Simulation summary

r²SCAN predicts that LiAgAl2S4 [No. 82] has an incompressibility of 58 GPa. PBEsol gives La2Cu3O6 [No. 65] an incompressibility of 137 GPa. r2SCAN+U gives Li3CuMo2O8 [R3] an incompressibility of 51 GPa. r²SCAN gives La3ScNi3Pt [No. 25] an incompressibility of 63 GPa. r²SCAN predicts that MgAl3SnN5 [C2221] has an incompressibility of 179 GPa. r2SCAN+U gives La24Cu7MnO48 [No. 12] an incompressibility of 127 GPa. r²SCAN predicts that NiRu7B16 [Imm2] has an incompressibility of 288 GPa. r2SCAN+rVV10 predicts that PbMgIn4Al4F30 [P-1] has an incompressibility of 38 GPa. r²SCAN predicts that SrLaCuO4 [I4mm] has an incompressibility of 147 GPa. r²SCAN gives SrGaThTaN3 [No. 63] an incompressibility of 125 GPa. r2SCAN+rVV10 predicts that CsTi9AlSn2Sb4 [No. 187] has an incompressibility of 39 GPa. r²SCAN gives perovskite Ti3AlN an incompressibility of 174 GPa. r2SCAN+rVV10 predicts that LiAcMo6Se6S2 [P-1] has an incompressibility of 82 GPa. r2SCAN+rVV10 gives Cu2SiS3 [No. 36] an incompressibility of 92 GPa. r²SCAN predicts that LaYTeO6 [No. 150] has an incompressibility of 105 GPa. r²SCAN gives SrB2Se4 [No. 14] an incompressibility of 42 GPa. r2SCAN+rVV10 gives Rh2SnAs [No. 31] an incompressibility of 166 GPa. r²SCAN gives CsHf4Zr2N7 [No. 166] an incompressibility of 182 GPa. r²SCAN gives Ta3V2BeSi3 [No. 62] an incompressibility of 207 GPa. r²SCAN gives Al2Si2O7 [No. 41] an incompressibility of 60 GPa. r²SCAN gives Ba2IrSi3 [No. 191] an incompressibility of 61 GPa. r2SCAN+rVV10 predicts that Be3PON3 [No. 36] has an incompressibility of 231 GPa. r2SCAN+rVV10 predicts that BC18OF15 [No. 2] has an incompressibility of 13 GPa. r²SCAN gives La2MgTe3Se [Pnma] an incompressibility of 40 GPa.